Crystal & Functional & Equilibrium interfacial distance d$_{0}$ [Å] \\
\hline
NiAl(110) on LiF(110) (rock salt structure) & r2SCAN+rVV10 & 2.37 \\
Au(111)–rutile-type MgF$_{2}$(110) interface & r2SCAN+rVV10 & 2.42 \\
Pt$_{3}$Sn(111)–zircon-type HfSiO$_{4}$(100) interface & r2SCAN+rVV10 & 2.03 \\
CuPd(110)–scheelite-type LiYF$_{4}$(101) interface & r2SCAN+rVV10 & 2.03 \\
Cu(111)–orthorhombic perovskite-type SrSnO$_{3}$(001) interface & r2SCAN+rVV10 & 1.32 \\
Cd(0001) on GaN(11−20) (wurtzite structure) & r2SCAN+rVV10 & 2.19 \\
Au(111)–In$_{2}$O$_{3}$(110) (bixbyite type) interface & r2SCAN+rVV10 & 2.31 \\
V(110) on BaO(001) (rock salt structure) & r2SCAN+rVV10 & 2.16 \\
TiN(001)–ilmenite-type MgTiO$_{3}$(10$\bar{1}$4) interface & r2SCAN+rVV10 & 1.88 \\
Al(001)–N-terminated TaN(10$\bar{1}$2) (tungsten carbide type) interface & r2SCAN+rVV10 & 1.11 \\
Ni(001)–thortveitite-type Y$_{2}$Si$_{2}$O$_{7}$(110) interface & r2SCAN+rVV10 & 1.93 \\
Co(0001)–Hf-terminated orthorhombic perovskite-type SrHfO$_{3}$(010) interface & r2SCAN+rVV10 & 1.96 \\
Sn(100) on Si3N4(0001) (β-silicon nitride structure) & r2SCAN+rVV10 & 2.32 \\
Au(001)–HfO$_{2}$(001) (tetragonal zirconia type) interface & r2SCAN+rVV10 & 2.19 \\
CuAu(101)–TiO$_{2}$(101) (rutile type) interface & r2SCAN+rVV10 & 2.12 \\
Al$_{3}$Sc(111)–rock salt-type LiF(110) interface & r2SCAN+rVV10 & 2.04 \\
Al$_{3}$Sc(111)–rock salt-type TiC(110) interface & r2SCAN+rVV10 & 1.66 \\
Re(0001)–TiO$_{2}$(101) (anatase type) interface & r2SCAN+rVV10 & 1.86 \\
Sn(100)–wolframite-type ZnWO$_{4}$(010) interface & r2SCAN+rVV10 & 2.73 \\
Ru(0001) on In2O3(01−12) (corundum structure) & r2SCAN+rVV10 & 1.92 \\
Al(111)–TiSi-terminated Mn5Si3-type Ti$_{5}$Si$_{3}$(0001) interface & r2SCAN+rVV10 & 2.16 \\
CoAl(110) on ZrO2-ended BaZrO3(001) (cubic perovskite structure) & r2SCAN+rVV10 & 2.14 \\
Pt(111) on N-ended Ta2N(−12−11) (ε-Fe2N structure) & r2SCAN+rVV10 & 1.65 \\
Cr(110)–B-type pentoxide-type Nb$_{2}$O$_{5}$(100) interface & r2SCAN+rVV10 & 1.31 \\